Crystal  Symmetry  Functional  Formation enthalpy [eV/atom]
FeIrO₄  P2₁/c, #14  r2SCAN+U  -1.24
Ba₅Pb₃  I4/mcm, #140  r2SCAN+rVV10  -0.73
K2PdI6  I4/mmm  r2SCAN+rVV10  -0.83
Sr2CmTaO6  P1  r2SCAN  -3.32
FePSe₃  P1̄, #2  r2SCAN+rVV10  -0.25
RhRuO₄  I4₁md, #109  r2SCAN  -1.10
KSc(CO₃)₂  R3̄, #148  r2SCAN+rVV10  -2.31
MnCrF₇  Imma, #74  r2SCAN+U  -2.69
PbCuO₂Br  P2₁/m, #11  r2SCANh  -0.78
Ho₃AuO₆  P1̄, #2  r2SCAN  -3.04
Cs₂Se₂  Pbam, #55  r2SCAN+rVV10  -1.18
PI₅  P6₃/mmc, #194  HSE06+D3  0.17
Ca₂NpN₂  P6₃/mmc, #194  r2SCAN  -1.18
Sn₂SiO₄  C2/c, #15  r2SCAN+U  -2.11
Hf₄ReOs₃  I4/mmm, #139  r2SCAN  -0.68
LaFe₂Co₂  I4/mmm, #139  PBE  0.02